DFT results

According to RPBE//rev-vdW-DF2, the reaction Ti(N(CH3)2)2Cl2* → Ti(CH3NCH2)(N(CH3)2)Cl2* + H* on Al-terminated Al3Ti(110) precovered with 8.6 Cl per nm² (surface cell area 1.4 nm²) (remark: the surface itself rearranges; may include a further rebuilding of the surface; the layer is metastable; the reactant is unbound in this method, so this means little) has an Ea from the adsorbed reactant of 1.63 eV.
According to optB88-vdW//rev-vdW-DF2, HCHO* → CH2* + O* on Ru(0001) at a DMBD precoverage of 1.3 nm⁻² (1.59 nm² cell, dmbd: 2,3-dimethylbutadiene) (remark: the same calculation in rev-vdW-DF2 missed its lab check on clean surfaces' barriers) has an Ea from the adsorbed reactant of 0.87 eV and a reverse reaction barrier with respect to separately adsorbed products of 1.81 eV.
According to rev-vdW-DF2, PF2* → PF* + F* on Rh(100) (remark: this method missed its lab check) has an Ea from the adsorbed reactant of 0.43 eV.
At the optB88-vdW//rev-vdW-DF2 level, the reaction cyclo[CCCCHCHCH]* → cyclo[CCCCCHCH]* + H* on Si/Ti-terminated Ti5Si3(0001) (remark: the same calculation in rev-vdW-DF2 missed its lab check; the program warned about an electronic state) shows an Ea from the adsorbed reactant of 2.41 eV.
At the RPBE//rev-vdW-DF2 level, decomposition of adsorbed CoH(PF3)4 to adsorbed CoH(PF3)3 and adsorbed PF3 on Co/Si-terminated CoSi2(110) (remark: the reactant is unbound in this method, so this means little) shows an Ea from the adsorbed reactant of 1.74 eV.
According to RPBE//rev-vdW-DF2, the reaction Cu(P(CH3)3)(acac)* → Cu(P(CH3)3)* + acac* on Al-terminated θ-CuAl2(001) precovered with 15.9 Al per nm² (1.83 nm² cell, acac: acetylacetonate) (remark: an adsorbed state may be short-lived; the saddle has no imaginary mode on a rigid slab; the top lies below the separated reactants or products) has an Ea from the adsorbed reactant of -0.51 eV.
According to r2SCAN+rVV10//rev-vdW-DF2, the CH3CH(CH2)CH3 dissociation step Al(CH3CH(CH2)CH3)3* → Al(CH3CH(CH2)CH3)2* + CH3CH(CH2)CH3* on Al/Ni-terminated NiAl(110), Cl precoverage 6.1 nm⁻² (surface cell area 1.64 nm²) (remark: the same calculation in rev-vdW-DF2 missed its lab check on clean surfaces' barriers; the layer rearranges into a higher form than its reference, and a lower one may exist; an adsorbed state may be short-lived; it may split as it lands; the saddle has no imaginary mode on a rigid slab; the search may have missed a lower arrangement of the layer; the saddle is mainly another motion than the bond's breaking) has an Ea from the adsorbed reactant of 0.25 eV.
At the r2SCAN+rVV10//rev-vdW-DF2 level, splitting of chemisorbed HCN into adsorbed CN and a hydrogen adatom on Al-terminated Ni2Al3(10-11) (remark: the same calculation in rev-vdW-DF2 missed its lab check) shows an Ea from the adsorbed reactant of 1.43 eV and a transition-state energy relative to the gas-phase reactant of -1.24 eV.
At the rev-vdW-DF2 level, the breakdown of the cyclopentadienyl complex Al(N(CH3)2)2(Cp) into Al(N(CH3)2)(Cp) and N(CH3)2 (all adsorbed) on the aluminum/ruthenium-terminated (110) face of RuAl (remark: this method missed its lab check; an adsorbate's ring lies on the surface, and has nearly left its metal) shows an Ea from the adsorbed reactant of 1.23 eV.
According to optB88-vdW//rev-vdW-DF2, the reaction Al(CH3CH(CH2)CH3)(hfac)* → Al(hfac)* + CH3CH(CH2)CH3* on Al/Cu-terminated η2-CuAl(001) (axes b < c < a) (hfac: hexafluoroacetylacetonate) (remark: the same calculation in rev-vdW-DF2 missed its lab check) has an Ea from the adsorbed reactant of 1.91 eV.
According to r2SCAN+rVV10//rev-vdW-DF2, the reaction Ir(C2H4)(acac)* → Ir(acac)* + C2H4* on Ir(100) (acac: acetylacetonate) (remark: the same calculation in rev-vdW-DF2 missed its lab check) has an Ea from the adsorbed reactant of 1.32 eV.
According to rev-vdW-DF2, the conversion of adsorbed Cp to adsorbed CHCHCHCHCH on Pt(111) (remark: this method missed its lab check) has an Ea from the adsorbed reactant of 1.44 eV.
According to rev-vdW-DF2, AlCl3* → AlCl2* + Cl* on Al/Co-terminated CoAl(110) with 3.3 preadsorbed PF3 per nm² (surface cell area 0.91 nm²) (remark: this method missed its lab check on clean surfaces' barriers; further bonds break past the saddle) has an Ea from the adsorbed reactant of 0.34 eV, a transition-state energy relative to the gas-phase reactant of -1.56 eV and a transition-state destabilization relative to the clean surface, both energies referenced to the gas (positive = less stable) of 0.04 eV.
According to RPBE//rev-vdW-DF2, MoOF4* → MoF4* + O* on Mo(110) precovered with 3.6 C2H5/nm² (surface cell area 1.12 nm²) (remark: the layer rearranges into a higher form than its reference, and a lower one may exist; it may split as it lands) has an Ea from the adsorbed reactant of 0.14 eV.
At the RPBE//rev-vdW-DF2 level, the reaction Al(CH3CH(CH2)CH3)F* → Al(CH3CH(CH2)CH3)* + F* on Al-terminated D023-ZrAl3(110) shows an Ea from the adsorbed reactant of 0.33 eV.
At the optB88-vdW//rev-vdW-DF2 level, CH3OH(ads) → CH2OH(ads) + H(ads) on HfSi(210) (Si termination, b < c < a setting) (remark: the same calculation in rev-vdW-DF2 missed its lab check) shows an Ea from the adsorbed reactant of 1.45 eV and a transition-state energy relative to the gas-phase reactant of 0.25 eV.